{"formula": "L12 CrPd₃", "case": "+4.5% shear strain between [110] and [001]", "xc": "DFT-HSE06", "remark": "not the ground state", "lowest zone-centre optic mode frequency (negative when imaginary) [cm-1]": 124.9}
{"formula": "Ge₂As₂O", "sg": "Cmc2₁", "xc": "DFT (LDA)", "lowest zone-centre optic mode frequency (negative when imaginary) [cm-1]": 59.07}
{"formula": "TiNiSi4", "sg": "R-3m", "case": "+1.5% uniaxial strain along [11-20], other dimensions held", "xc": "PET-OMat-S (machine-learned potential)", "lowest zone-centre optic mode frequency (negative when imaginary) [cm-1]": 148.7}
{"formula": "Ga₅AlN₆", "sg": "Cmmm", "xc": "DFT-PBEsol", "lowest zone-centre optic mode frequency (negative when imaginary) [cm-1]": 154.4}
{"formula": "layered LiNbO₂", "case": "+2% biaxial strain in the (10-10) plane", "xc": "DFT-r2SCAN", "lowest zone-centre optic mode frequency (negative when imaginary) [cm-1]": 60.12, "orientationally averaged electronic relative permittivity ε_r,∞": 8.255, "directionally averaged long-wavelength refractive index": 2.873}
{"formula": "HfPd₂Au", "sg": "I4/mmm", "xc": "DFT-PBEsol", "lowest zone-centre optic mode frequency (negative when imaginary) [cm-1]": 104.6}
{"formula": "Ta₂V₂WMo", "sg": "P4mm", "xc": "DFT-PBEsol", "lowest zone-centre optic mode frequency (negative when imaginary) [cm-1]": 42.54}
{"formula": "ScMoB2", "sg": "Amm2", "xc": "SevenNet-l3i5 (machine-learned potential)", "lowest zone-centre optic mode frequency (negative when imaginary) [cm-1]": 213.2}
{"formula": "NbNi₂", "sg": "Immm", "case": "+3.6% biaxial strain in the (001) plane, other dimensions held", "xc": "DFT-r2SCAN", "lowest zone-centre optic mode frequency (negative when imaginary) [cm-1]": 147.0}
{"formula": "GaAl₃AsSb₃", "sg": "P3m1", "case": "+2.4% uniaxial strain along [0001], other dimensions held", "xc": "PBEsol+D3(BJ)", "lowest zone-centre optic mode frequency (negative when imaginary) [cm-1]": 40.11}
{"formula": "HfPdCuSi₂", "sg": "I-4m2", "xc": "MACE-MPA-0 (machine-learned potential)", "lowest zone-centre optic mode frequency (negative when imaginary) [cm-1]": 80.52}
{"formula": "Sc2GeTe", "sg": "P63/mmc", "xc": "DFT-PBEsol", "lowest zone-centre optic mode frequency (negative when imaginary) [cm-1]": 79.17, "phonon-limited basal-plane resistivity at 300 K [μΩ cm]": 18.95, "ρ_c (phonon-limited, 300 K) [μΩ cm]": 30.43, "λ_ep": 0.131, "electron mean free path at 300 K [nm]": 17.75}
{"formula": "CaSO₄", "sg": "Pmn2₁", "xc": "DFT-r2SCAN", "lowest zone-centre optic mode frequency (negative when imaginary) [cm-1]": 91.17}
{"formula": "Pb₃GeSe₄", "sg": "P4/mmm", "case": "on the lattice of Pb3SnSe4", "xc": "DFT-HSE06", "lowest zone-centre optic mode frequency (negative when imaginary) [cm-1]": -134.2}
{"formula": "double perovskite Ba₂ScTaO₆", "xc": "DFT-PBEsol", "lowest zone-centre optic mode frequency (negative when imaginary) [cm-1]": 84.76, "lattice thermal conductivity (κ_xx + κ_yy + κ_zz)/3 at 300 K [W m⁻¹ K⁻¹]": 6.081, "isotopically pure lattice thermal conductivity κ_pure at 300 K, averaged over x, y and z [W m⁻¹ K⁻¹]": 6.102}
{"formula": "15R-ZnS", "sg": "R3m", "case": "+1.6% biaxial strain in the (0001) plane, other dimensions held", "measured": "unstrained ZnS (wurtzite, P63mc): size of the birefringence = 0.004 (single crystal, at 1400 nm); unstrained ZnS (zincblende, F-43m): electronic permittivity = 5.15; unstrained ZnS (β, cubic, F-43m): refractive index = 2.368 (single crystal, at 589 nm)", "xc": "DFT-r2SCAN", "lowest zone-centre optic mode frequency (negative when imaginary) [cm-1]": 50.26, "orientationally averaged electronic relative permittivity ε_r,∞": 5.387, "directionally averaged long-wavelength refractive index": 2.321, "double refraction (n_e − n_o)": 0.004}
{"formula": "TaRu₅Al₄", "sg": "P4/mmm", "xc": "DFT-PBEsol", "lowest zone-centre optic mode frequency (negative when imaginary) [cm-1]": 69.07, "phonon-limited basal-plane resistivity at 300 K [μΩ cm]": 10.07, "ρ_c (phonon-limited, 300 K) [μΩ cm]": 31.17, "λ_ep": 0.362, "electron mean free path at 300 K [nm]": 9.867}
{"formula": "LaCo₂B₂", "sg": "I4/mmm", "xc": "DFT-HSE06", "lowest zone-centre optic mode frequency (negative when imaginary) [cm-1]": 122.8}
{"formula": "Mg₃Hf₂", "sg": "R-3m", "xc": "DFT-PBEsol", "lowest zone-centre optic mode frequency (negative when imaginary) [cm-1]": 61.36}
{"formula": "MgAuSb", "sg": "F-43m", "xc": "DFT-PBEsol", "lowest zone-centre optic mode frequency (negative when imaginary) [cm-1]": 123.4, "λ_ep": 0.178, "electron mean free path at 300 K [nm]": 18.73}
{"formula": "SnS2", "sg": "Pbca", "case": "on the lattice of ZrS2", "xc": "DFT-r2SCAN", "lowest zone-centre optic mode frequency (negative when imaginary) [cm-1]": 50.87}
{"formula": "La₂PtGe₃", "sg": "Imm2", "case": "on the lattice of La2PtSi3", "xc": "DFT-PBEsol", "lowest zone-centre optic mode frequency (negative when imaginary) [cm-1]": 14.75}
{"formula": "LaY2Cd", "sg": "P4/mmm", "xc": "DFT-PBEsol", "lowest zone-centre optic mode frequency (negative when imaginary) [cm-1]": 77.41}
{"formula": "Nb₂Al", "sg": "I4/mmm", "xc": "DFT-HSE06", "lowest zone-centre optic mode frequency (negative when imaginary) [cm-1]": 154.3}
{"formula": "Au₃Li", "sg": "P4/mmm", "case": "on the lattice of Au3Zn", "xc": "PET-OMAD-S (machine-learned potential)", "lowest zone-centre optic mode frequency (negative when imaginary) [cm-1]": 56.35}
{"formula": "Zr₂S₃Te", "sg": "P3m1", "xc": "r2SCAN+D3(BJ)", "lowest zone-centre optic mode frequency (negative when imaginary) [cm-1]": 26.40}
{"formula": "CdZn4S2Te3", "sg": "R3m", "xc": "MACE-MPA-0+D3(BJ) (machine-learned potential)", "lowest zone-centre optic mode frequency (negative when imaginary) [cm-1]": 25.17}
{"formula": "Ba₂ZnF₆", "sg": "P-3m1", "xc": "DFT-PBEsol", "lowest zone-centre optic mode frequency (negative when imaginary) [cm-1]": -66.04, "orientationally averaged electronic relative permittivity ε_r,∞": 2.773, "directionally averaged long-wavelength refractive index": 1.665, "double refraction (n_e − n_o)": -0.002}
{"formula": "Bi₂TlO₄F", "sg": "C2/m", "xc": "r2SCAN+D3(BJ)-ATM", "lowest zone-centre optic mode frequency (negative when imaginary) [cm-1]": 51.82, "orientationally averaged electronic relative permittivity ε_r,∞": 5.943, "directionally averaged long-wavelength refractive index": 2.438}
{"formula": "SrSnO3", "sg": "Imma", "case": "+1.5% shear strain between [010] and [100]", "xc": "DFT-r2SCAN", "lowest zone-centre optic mode frequency (negative when imaginary) [cm-1]": 65.41, "orientationally averaged electronic relative permittivity ε_r,∞": 3.969, "directionally averaged long-wavelength refractive index": 1.992}
{"formula": "Zr₆Ti₄CuAg", "sg": "I4/mmm", "xc": "DFT-HSE06", "lowest zone-centre optic mode frequency (negative when imaginary) [cm-1]": 76.73}
{"formula": "TaIrCu", "sg": "Imm2", "xc": "SevenNet-0 (machine-learned potential)", "lowest zone-centre optic mode frequency (negative when imaginary) [cm-1]": 85.18}